Calculated properties

r²SCAN run on rhombohedral NpMg2NaO6 (No. 146), neptunium-237 Mössbauer spectra finished: isomeric shift of Np referred to NpAl2 = -84 mm/s, Np Mössbauer quadrupole coupling constant e²qQ = 27.88 mm/s, electric field gradient V_zz at Np = 14.2 ×10²¹ V/m², electric field gradient asymmetry η at the neptunium nucleus = 0.00
r2SCAN+rVV10 run on monoclinic NpInSr2S6 (No. 14), neptunium-237 Mössbauer spectra finished: isomeric shift of Np referred to NpAl2 = -21 mm/s
r2SCAN+rVV10 run on monoclinic PuNpK2Se4 (No. 10), neptunium-237 Mössbauer spectra finished: isomeric shift of Np referred to NpAl2 = 23 mm/s